{"compound": "rhombohedral MgAg3In3(10-11)", "space_group": "R-3", "system": "12.7 Å thick film", "method": "DFT (PBEsol)", "density of states within about 0.2 eV of the Fermi energy [states/eV per atom]": 0.378}
{"compound": "Sc5FeZn4", "space_group": "P4/mmm", "system": "(110) surface, 9.1 Å film", "method": "DFT (r2SCAN)", "density of states within about 0.2 eV of the Fermi energy [states/eV per atom]": 0.796, "spin polarization near EF [%]": -33.68, "largest atomic spin magnetic moment [μ_B]": 2.837}
{"compound": "monoclinic Y2PtSi(001)", "space_group": "P21/m", "system": "7.3 Å thick film", "method": "DFT (PBEsol)", "remark": "doubtful", "density of states within about 0.2 eV of the Fermi energy [states/eV per atom]": 0.359}
{"compound": "tetragonal MoRh3Zn2(110)", "space_group": "P4/mmm", "system": "6.0 Å thick film", "method": "DFT (PBEsol)", "density of states within about 0.2 eV of the Fermi energy [states/eV per atom]": 0.931}
{"compound": "trigonal Mg2Pd4In3", "space_group": "P-3m1", "method": "vdW-DF2", "density of states within about 0.2 eV of the Fermi energy [states/eV per atom]": 0.378}
{"compound": "rhombohedral TiNb3C3(11-20)", "space_group": "R3m", "system": "6.2 Å thick film", "method": "DFT (PBEsol)", "density of states within about 0.2 eV of the Fermi energy [states/eV per atom]": 0.725}
{"compound": "tetragonal Ni5GaSe2", "space_group": "I4/mmm", "method": "optB86b-vdW", "density of states within about 0.2 eV of the Fermi energy [states/eV per atom]": 0.543}
{"compound": "trigonal SrLaPt2P2(11-20)", "space_group": "P-3m1", "system": "6.2 Å thick film", "method": "hybrid DFT (HSE06)", "density of states within about 0.2 eV of the Fermi energy [states/eV per atom]": 0.555}
{"compound": "tetragonal Sc3Ru2Au(110)", "space_group": "P4/mmm", "system": "9.2 Å thick film", "method": "DFT (r2SCAN)", "density of states within about 0.2 eV of the Fermi energy [states/eV per atom]": 0.647}
{"compound": "MnPd4", "space_group": "I4/m", "system": "(001) surface, 7.8 Å film", "method": "vdW-DF-C09", "remark": "not the ground state", "density of states within about 0.2 eV of the Fermi energy [states/eV per atom]": 1.000, "spin polarization near EF [%]": 22.10, "largest atomic spin magnetic moment [μ_B]": 4.299}
{"compound": "monoclinic LaCoAl(010)", "space_group": "C2/m", "system": "8.9 Å thick film", "method": "WC", "density of states within about 0.2 eV of the Fermi energy [states/eV per atom]": 0.813}
{"compound": "tetragonal IrNi2(001)", "space_group": "I4/mmm", "system": "10.3 Å thick film", "method": "r2SCAN+rVV10", "density of states within about 0.2 eV of the Fermi energy [states/eV per atom]": 1.588}